DFT results

When the (100) surface plane of orthorhombic Ca₃O₇Ti₂ (Cmc2₁) is calculated with DFT-r2SCAN, the surface formation energy is 0.92 J/m². When the (031) surface plane of orthorhombic NiPdW (Pmmn) (no spin) is calculated with DFT-r2SCAN, the surface formation energy is 2.55 J/m². We ran r²SCAN+rVV10 on the (101̄4) surface plane of rhombohedral CaSSeSn (R3m) and found that its surface formation energy is 0.41 J/m². We ran r²SCAN+rVV10 on the (100) surface plane of cubic Ca₃MgS₄ (Pm3̄m) and found that its surface formation energy is 0.56 J/m². We ran DFT-r2SCAN on the (301) surface plane of tetragonal pentavanadium trisilicide (I4/mcm) and found that its surface formation energy is 2.73 J/m². When the (111) surface plane of tetragonal Be₂CuGaSe₄ (I4̄2m) is calculated with DFT-r2SCAN (remark: may be polar), the surface formation energy is 0.68 J/m². We ran DFT-r2SCAN on the (100) surface plane of tetragonal Ga₂HfO₁₂Sr₄W (P4/m) and found that its surface formation energy is 1.43 J/m². We ran DFT-r2SCAN on the (111) surface plane of tetragonal Al₁₁AuTi₄ (I4/mmm) and found that its surface formation energy is 1.36 J/m². We ran DFT-r2SCAN on the (230) surface of Co3SiN4 (Pmn21) and found that its surface formation energy is 1.39 J/m². When the (118) surface of MoGaAl (I41/amd) is calculated with DFT-r2SCAN, the surface formation energy is 2.11 J/m². We ran DFT-r2SCAN on the (101̄0) surface plane of hexagonal zirconium nitride (P6₃/mmc) and found that its surface formation energy is 2.09 J/m². We ran DFT-r2SCAN on the (100) surface plane of tetragonal CaGa₃Ni (I4mm) (no spin) and found that its surface formation energy is 1.10 J/m². When the (001) surface plane of tetragonal BaMgSn (P4/nmm) is calculated with DFT-r2SCAN, the surface formation energy is 0.30 J/m². When the (010) surface plane of kyanite-type Al₂GeO₅ (P1̄) is calculated with DFT-r2SCAN, the surface formation energy is 1.20 J/m². When the (11-20) surface of SrZn5 (P6/mmm) is calculated with DFT-r2SCAN, the surface formation energy is 0.93 J/m². When the (101) surface plane of tetragonal vanadium(V) oxide (P4mm) is calculated with DFT-r2SCAN, the surface formation energy is 0.30 J/m². We ran DFT-r2SCAN on the (110) surface plane of orthorhombic B₄HfW₂ (Immm) and found that its surface formation energy is 2.44 J/m². We ran DFT-r2SCAN on the (111) surface plane of cubic double perovskite Ba₂O₆UZn (remark: may be polar) and found that its surface formation energy is 1.38 J/m². When the (111) surface plane of tetragonal PtRh₂Ta (P4/mmm) is calculated with DFT-r2SCAN, the surface formation energy is 2.40 J/m². We ran DFT-r2SCAN on the (101) surface plane of orthorhombic GeO₅Sc₂ (Pnma) and found that its surface formation energy is 0.86 J/m². We ran DFT-r2SCAN on the (011̄4) surface plane of trigonal CoCuGa₆Ni₂ (P3m1) (no spin) and found that its surface formation energy is 1.48 J/m². When the (100) surface plane of orthorhombic copper germanium selenide is calculated with DFT-r2SCAN, the surface formation energy is 0.32 J/m². When the (11-20) surface of AlCrO3 (R3c) is calculated with DFT-r2SCAN, the surface formation energy is 2.19 J/m². When the (11-20) surface of Ni2In3 (P-3m1) (no spin) is calculated with DFT-r2SCAN, the surface formation energy is 1.08 J/m². When the (111) surface of Hf7Mo9Si8 (Pm) is calculated with DFT-r2SCAN, the surface formation energy is 2.48 J/m². When the (100) surface plane of trirutile-type magnesium tantalate is calculated with DFT-r2SCAN, the surface formation energy is 1.29 J/m². We ran DFT-r2SCAN on the (001) surface plane of tetragonal Ca₂KOs₆Si₆Y₂ (I4/mmm) and found that its surface formation energy is 0.20 J/m². We ran DFT-r2SCAN on the (211) surface of CaAl2S4 (Pnma) and found that its surface formation energy is 0.60 J/m². We ran DFT-r2SCAN on the (210) surface of BaSr3O4 (Pm-3m) and found that its surface formation energy is 0.80 J/m². We ran DFT-r2SCAN on the (101̄7) surface plane of rhombohedral CuSbSc (R3m) and found that its surface formation energy is 1.14 J/m². We ran r²SCAN+rVV10 on the (211) surface plane of tetragonal As₂Ba₂FIn (I4̄2d) and found that its surface formation energy is 0.63 J/m². We ran r²SCAN+rVV10 on the (101̄0) surface plane of trigonal Ge₁₁MoSe₄Te₈ (P3m1) (remark: perhaps lowered by a distortion) and found that its surface formation energy is 0.36 J/m².